Within r2SCAN, the (001) face of Pt3S4Tl2 (Fddd) is found to have a VBM depth below vacuum of 4.8 eV.
Within r2SCAN, Fe2Pd (Immm) is found to have a net magnetic moment μ of 2.1 μ_B/atom.
The (130) face of B4PrRu4 (P42/n) was studied in r2SCAN, where its specific surface energy equals 2.2 J/m^2.
BaBiLaTe (P4/mmm) was studied in HSE06 (remark: without spin-orbit coupling), where its computed band gap equals 0.3 eV.
The (101) face of Cs2Hf2KMo2N8Rb (P21) was studied in r2SCAN, where its VBM depth below vacuum equals 3.0 eV.
GaGeNaO4 (Pnma) was studied in HSE06, where its net magnetic moment μ equals 0.0 μ_B/atom.
Ac3Os (C2/m) was studied in r2SCAN, where its intrinsic coherence length ξ0 from r²SCAN equals 491 nm, its λL (clean limit, r2SCAN) equals 96 nm, its λ⟨ω²⟩ equals 28 meV² and its α²F-weighted log-average phonon energy from r2SCAN equals 5.6 meV.
Within r2SCAN, Na2LiBe2F7 (P-421m) is found to have a heat of formation of -3.3 eV atom⁻¹.